A substitutional silver atom (Ag_Si) in diamond cubic Si (charge -1, spin 1, about C3v symmetry, nucleus: Si with 4 Si at 2.32 to 2.36 Å, 3.82 Å from the atom with the most spin, mean of 3 alike) was studied in DFT-HSE06 (remark: the ground state is unsure; the isotropic part lacks core polarization), where its isotropic ²⁹Si hyperfine coupling a equals -5.73 MHz and its axial ²⁹Si hyperfine coupling b (A∥ = a + 2b) equals -1.14 MHz.